Task: estimate the DFT-r2SCAN result for Ca3O6Te [P21/c, no. 14].
Answer: electronic part of the relative permittivity at the r²SCAN level 3.43

Q: What does DFT-PBE give for BaSnZn [P63/mmc, no. 194]?
A: The ρ is 5.53 g cm⁻³, the energy above the lowest-energy combination of other phases is -22 meV/atom, the cohesive energy (E_coh) is 2.59 eV atom⁻¹ and the total DOS at the Fermi energy is 0.20 per eV per atom.